Calculated properties

BaSrZr2O6 [Amm2]
functional: optB86b-vdW
hole mass (harmonic mean over directions): 1.296 m_e

tetragonal NaSb [P4/mmm], fixed NaBi cell
functional: SevenNet-l3i5 (machine-learned potential)
remark: without LO-TO splitting
highest zone-center phonon: 109 cm⁻¹

trigonal Ge2SbAsTe5 [P3m1]
functional: rVV10
remark: doubtful: the gap is so narrow that the bands may be crossed or inverted
calculated band gap: 0.10 eV

Sn3N4 [P31c]
functional: DFT (PBEsol)
electron effective mass: 0.09 electron masses

MgZn5O6 [Cm], +1.2% uniaxial strain along [100]
functional: DFT (PBE)
volume: 12.3 Å³ per atom

cubic Ba4As3 [I-43d], -3% strain applied along the [001] axis
functional: PBE+D4
density of states within about 0.4 eV of the Fermi level: 0.650 states/eV per atom
energy relative to the unstrained cell: 5.968 meV/atom
uniaxial stress, positive in tension: -1.841 GPa

tetra-auricupride (CuAu), +2% biaxial strain in (001), no Poisson relaxation
functional: r2SCAN+D4
density of states within about 0.2 eV of the Fermi level: 0.299 states/eV per atom
mean Fermi velocity: 12.03 10⁵ m/s

rhombohedral HgPbSe2 [R3m]
functional: GLLB-SC
remark: doubtful
electron effective mass: 0.13 electron masses

rhombohedral HgK4P2 [R-3m]
functional: DFT (PBEsol)
electron effective mass: 0.29 electron masses

orthorhombic In6PNAs4 [Pmm2], under biaxial strain of +1.2% in the (001) plane
functional: DFT (PBEsol)
longest distance from As to its first shell of neighbours: 2.679 Å
strain normal to the (001) plane: -1.466 %

CuAu-type GaInP2
functional: DFT (PBEsol)
volume: 22.9 Å³ per atom

monoclinic ZrSi2N4 [Pm], -3.6% strain applied along the [010] axis
functional: GFN1-xTB (tight binding)
hole mass (harmonic mean over directions): 1.994 m_e
energy relative to the unstrained cell: 14.26 meV/atom
uniaxial stress, positive in tension: -10.39 GPa

KCaLuH6 [P-6m2]
functional: optB86b-vdW
remark: doubtful
electron effective mass: 0.71 electron masses

rhombohedral SnPbFe3 [R-3m]
functional: SevenNet-l3i5 (machine-learned potential)
lowest optical phonon at the zone centre (negative if imaginary): 46.24 cm⁻¹

orthorhombic MgGeN2
functional: r2SCAN+D3(BJ)
volume: 11.7 Å³ per atom

cubic Zn2Nb [Fd-3m]
functional: SevenNet-l3i5 (machine-learned potential)
bulk modulus: 147 GPa

In3Al2As5 [Imm2]
functional: DFT (PBE)
remark: doubtful: it includes the strain energy of another functional's geometry
formation energy: -0.32 eV per atom

FeI2, sheet, +1% biaxial strain in its plane
functional: DFT (PBE)
remark: not the ground state
magnetic moment: 1.33 μB per atom

CuIn4GaS8 [F-43m]
functional: DFT-LDA
density of states within about 0.4 eV of the Fermi level: 0.066 states/eV per atom
shear modulus (Hill average): 29.84 GPa
Young's modulus (Hill average): 80.12 GPa
elastic constant C11: 107.6 GPa
elastic constant C12: 73.44 GPa
elastic constant C44: 43.38 GPa

Al2TeSe [P63mc]
functional: rev-vdW-DF2
calculated band gap: 0.90 eV

CsCoB3F12 [Cm]
functional: r2SCAN meta-GGA
magnetic moment: 0.18 μB per atom

rhombohedral PdMg4O6 [R-3c]
functional: DFT (PBEsol)
remark: doubtful: it includes the strain energy of another functional's geometry
formation energy: -1.92 eV per atom

kesterite SnZnCu2Se4
functional: DFT (PBEsol)
lattice constant a: 5.659 Å
lattice constant c: 11.32 Å
density: 5.747 g/cm³
mean distance to the nearest neighbour: 2.418 Å
shortest distance from Se to its first shell of neighbours: 2.384 Å
longest distance from Se to its first shell of neighbours: 2.591 Å
lab value: a = 5.677, c = 11.338 Å (kesterite, X-ray diffraction), density 5.671 g/cm³ (tetragonal, single crystal, grown by Bridgman method, X-ray density)

tetragonal LuSiGeNbO8 [I-4m2]
functional: r2SCAN meta-GGA
volume: 11.3 Å³ per atom